Simulation summary

## Ag2BeSiS4 (I-4), sulfur monovacancy, at the defect's most favorable μ limit
r2SCAN with HSE06 band edges results
remark: further charges may be stable
formation energy with Fermi level at valence band top (charge +2): 0.46 eV
formation energy with Fermi level at valence band top (charge +1): 1.63 eV
formation energy with Fermi level at valence band top (charge 0): 1.95 eV
formation energy with Fermi level at valence band top (charge -1): 4.76 eV
formation energy with Fermi level at valence band top (charge -2): 7.83 eV

## ordered inverse spinel magnesium gallium oxide (P4122), (100) facet, outermost layer a half-occupied layer of Ga2O4, subsurface MgGa3O4, from the bulk band edges
HSE06 results
electron affinity: 3.94 eV